r2SCAN+rVV10 shifted to the HSE06 gap gives C12H11N3 (space group P2_1, #4) a direct absorption onset at α = 1 μm⁻¹ of 3.27 eV, a theoretical absorption onset energy minus bandgap of 0.02 eV, a direct absorption onset at α = 10 μm⁻¹ of 3.27 eV, an α at 589 nm (direct transitions only) of 0.00 per μm and an ideal solar cell efficiency for a 0.5 μm thick absorber with direct absorption only of 1.9 %.